Simulation summary

crystal; space group; theory; K0 [GPa]
Li-Ga compound LiGa2; Fm-3m; RPBE; 31